Calculated properties

* CsTcP (space group P4/nmm): r²SCAN volume 27 Å³ per atom
* Dy₃Pd₂Si₃ (space group #63): PBE volume 20 Å³ per atom